DFT results

| Formula | Symmetry | Case | Functional | Remark | Smallest-magnitude principal value of the ¹⁷⁷Hf hyperfine tensor [MHz] | ¹⁷⁷Hf principal hyperfine coupling constant (middle by magnitude) [MHz] | Largest-magnitude principal value of the ¹⁷⁷Hf hyperfine tensor [MHz] |
|---|---|---|---|---|---|---|---|
| monoclinic HfO2 | P21/c | interstitial W, charge +1, spin 1/2, about C1 symmetry, nucleus: Hf with 7 O at 2.04 to 2.26 Å, 4.94 Å from the atom with the most spin | hybrid DFT (HSE06) | hardly checked against measurements for such a metal; the isotropic part lacks core polarization | 17.0 | 17.2 | 20.1 |